HSE03 gives the (100) surface of AgZn2BO4 (I-42m) (11.8 Å film) a theoretical band gap of 1.87 eV.
PBEsol+DMFT predicts that Zr2FePtAs2 (I-42d, no. 122) has a theoretical band gap of 0.78 eV.
r2SCAN gives TiGa2F8 (C2/m, no. 12) a theoretical band gap of 2.26 eV.
r2SCAN+rVV10 predicts that the (101) surface plane of Hf5Co4Pd (P4/mmm, no. 123) (film 9.2 angstroms in thickness) has a theoretical band gap of 0.00 eV.